crystal & symmetry & method & magneto-crystalline anisotropy energy density K$_{MCA}$ [MJ/m³] & magnetic anisotropy ΔE [meV per magnetic atom] \\
\hline
AlSnIrO6 & P-31c & r2SCAN+SOC & 11.5 & 6.8 \\